Computed values

Ga$_{4}$In$_{2}$N$_{2}$SbAs$_{3}$ in No. 1 by PET-OMAD-S (machine-learned potential) -> K$_{0}$ 76 GPa